First-principles data

PBEsol on r2SCAN+rVV10 geometries gives a freestanding Hf₀.₅Zr₀.₅O₂ membrane with (001) faces and 6 cation layers, derived from the antipolar orthorhombic Pbca polymorph (hkl referred to a 10.0×5.2×5.1 Å cell, Hf/Zr alternating planes, clean surfaces, 2 La substituting Hf and 1 O vacancy per 53 Å², dopants in the topmost cation layer) (remark: the same calculation in r2SCAN+rVV10 missed its lab check; the doped film is only metastable with the dopants in the middle) an E_seg(La) relative to mid-slab sites (negative if the segregated site is preferred) of -1.166 eV per La.
one-shot HSE06 on r2SCAN+rVV10 orbitals and geometries gives an unsupported ultrathin film of rutile-phase TiO₂ (P42/mnm) consisting of 6 cation planes parallel to (110) (2x1 cell, bare film, La-doped at 1 Ti sites with 1 interstitial H, cell area 38 Å², dopants in the 2nd cation layer) (remark: the same calculation in r2SCAN+rVV10 missed its lab check) an E_seg(La) relative to mid-slab sites (negative if the segregated site is preferred) of -0.378 eV per La.